Computed values

- stannite Ag$_{2}$CdSnS$_{4}$, Bi$_{\mathrm{S}}$ defect, 1 in 16: PBEsol+D3 (remark: doubtful) net μ$_{spin}$ per cell 0.334 μB, largest single-site spin moment (m$_{max}$) 0.142 μB
- Ca$_{3}$VN$_{3}$ [No. 63], Ti$_{\mathrm{V}}$ defect, 1 in 4: r²SCAN+rVV10 net μ$_{spin}$ per cell 1 μB, largest single-site spin moment (m$_{max}$) 0.330 μB
- Ga$_{7}$AlAs$_{7}$Sb [No. 160], neutral Ga$_{\mathrm{As}}$ defect (site 5 of 7), 48-atom cell: r2SCAN (remark: doubtful: the moment doesn't fit the electron count, so bands are partly filled on this k-mesh) net μ$_{spin}$ per cell 0.750 μB, largest single-site spin moment (m$_{max}$) 0.090 μB
- Mg3Zn3S4Se2 [P3m1], Al substituting for Zn (site 2 of 3), 1 in 12: PBEsol (remark: doubtful: the moment doesn't fit the electron count, so bands are partly filled on this k-mesh) net μ$_{spin}$ per cell 0.552 μB, largest single-site spin moment (m$_{max}$) 0.045 μB
- NaLi$_{2}$CrO$_{4}$ [No. 121], neutral Li$_{\mathrm{Cr}}$ defect, 32-atom cell: mTASK net μ$_{spin}$ per cell 2.945 μB, largest single-site spin moment (m$_{max}$) 0.887 μB
- Mg$_{2}$SiO$_{4}$ [No. 164], Ni$_{\mathrm{Si}}$ defect, 1 in 6: LDA+U net μ$_{spin}$ per cell 4 μB, largest single-site spin moment (m$_{max}$) 2.029 μB
- rhombohedral YOCl, F$_{\mathrm{O}}$ defect, 1 in 8: LDA net μ$_{spin}$ per cell 1 μB, largest single-site spin moment (m$_{max}$) 0.204 μB
- Cu3Au-type MnNi$_{3}$, Sc$_{\mathrm{Ni}}$ defect, 1 in 24: PBEsol (remark: doubtful) net μ$_{spin}$ per cell 35.78 μB
- K2NiF4-type Ca$_{2}$SiO$_{4}$, Ni$_{\mathrm{Ca}}$ defect, 25% Ni: PBEsol+U net μ$_{spin}$ per cell 2 μB, largest single-site spin moment (m$_{max}$) 1.703 μB
- ferroelectric RbH2PO4 [Fdd2], F substituting for O (next to 1 H and 1 P), 1 in 16: r²SCAN+D3(BJ)-ATM (remark: doubtful) net μ$_{spin}$ per cell 0.404 μB, largest single-site spin moment (m$_{max}$) 0.009 μB
- BaMoO$_{4}$ [No. 15], Ir$_{\mathrm{Mo}}$ defect, 1 in 4: PBEsol net μ$_{spin}$ per cell 1 μB, largest single-site spin moment (m$_{max}$) 0.446 μB, optical transition energy (median) 6.785 eV
- orthorhombic CuGeO$_{3}$, Mg$_{\mathrm{Cu}}$ defect, 25% Mg: LDA+U (remark: not the ground state; doubtful) net μ$_{spin}$ per cell 1 μB, largest single-site spin moment (m$_{max}$) 0.732 μB
- Mg$_{2}$CdZnSe$_{4}$ [No. 121], As$_{\mathrm{Se}}$ defect, 1 in 16: BLYP (remark: doubtful) net μ$_{spin}$ per cell 0.333 μB, largest single-site spin moment (m$_{max}$) 0.176 μB
- Bi2SO6 [C2/c], H substituting for O (site 1 of 3), 4.17% H: vdW-DF-C09 net μ$_{spin}$ per cell 1 μB, largest single-site spin moment (m$_{max}$) 0.596 μB
- high-pressure clinoenstatite (MgSiO$_{3}$) [No. 15], In$_{\mathrm{Mg}}$ defect (site 1 of 2), 1 in 12: PBEsol (remark: doubtful: the moment doesn't fit the electron count, so bands are partly filled on this k-mesh) net μ$_{spin}$ per cell 0.889 μB, largest single-site spin moment (m$_{max}$) 0.194 μB
- MgZn$_{3}$O$_{4}$ [No. 63], neutral v$_{\mathrm{Zn}}$ defect (site 1 of 2), 32-atom cell: LDA net μ$_{spin}$ per cell 2 μB, largest single-site spin moment (m$_{max}$) 0.333 μB
- Sr$_{2}$ZrMnO$_{6}$ [No. 225], K$_{\mathrm{Sr}}$ defect, 1 in 8: r²SCAN+rVV10 (remark: not the ground state; doubtful: the moment doesn't fit the electron count, so bands are partly filled on this k-mesh) net μ$_{spin}$ per cell 12.58 μB, largest single-site spin moment (m$_{max}$) 2.547 μB
- CuAu-ordered CuInS$_{2}$, Ni$_{\mathrm{In}}$ defect, 1 in 8: PBEsol+U net μ$_{spin}$ per cell 3.002 μB, largest single-site spin moment (m$_{max}$) 1.466 μB
- CuSbTe [No. 62], Mn$_{\mathrm{Cu}}$ defect, 1 in 8: r²SCAN+rVV10 (remark: doubtful: the moment doesn't fit the electron count, so bands are partly filled on this k-mesh) net μ$_{spin}$ per cell 4.556 μB, largest single-site spin moment (m$_{max}$) 4.318 μB
- CoGeTe [No. 61], neutral v$_{\mathrm{Co}}$ defect, 24-atom cell: r²SCAN+rVV10 (remark: doubtful: the moment doesn't fit the electron count, so bands are partly filled on this k-mesh) net μ$_{spin}$ per cell 0.778 μB, largest single-site spin moment (m$_{max}$) 0.147 μB
- Ag4Cl3Br [I-42m], Se substituting for Cl (site 2 of 2), 1 in 12: HSE06 (remark: doubtful) net μ$_{spin}$ per cell 1 μB, largest single-site spin moment (m$_{max}$) 0.366 μB
- 4H-ZnS [No. 186], Ge$_{\mathrm{S}}$ defect (site 1 of 2), 1 in 16: LDA (remark: doubtful: the moment doesn't fit the electron count, so bands are partly filled on this k-mesh) net μ$_{spin}$ per cell 0.614 μB, largest single-site spin moment (m$_{max}$) 0.266 μB
- CsCaHF2 [P4/mmm], Na substituting for Ca, 1 in 6: r2SCAN net μ$_{spin}$ per cell 1 μB, largest single-site spin moment (m$_{max}$) 0.252 μB
- bixbyite Gd$_{2}$O$_{3}$, Ru$_{\mathrm{Gd}}$ defect (site 1 of 2), 1 in 16: r2SCAN net μ$_{spin}$ per cell 106 μB, largest single-site spin moment (m$_{max}$) 6.750 μB